Simulation summary

rev-vdW-DF2 gives CH3C(O)C(CH)CH2* + O* -> CH2C(CH)C(CH2)O* + OH* on Ru (10-11) (remark: the barrier may be too low, as DFT didn't follow the whole path) a C-H bond length in the transition state (breaking bond) of 1.58 Å, a H–O distance in the transition state, forming bond of 1.12 Å, a magnitude of the TS imaginary frequency with the slab atoms held fixed of 637 cm^-1, a net Bader charge of the adsorbate at the transition state of -1.53 e and a zero-point energy correction to the forward activation energy of -0.12 eV.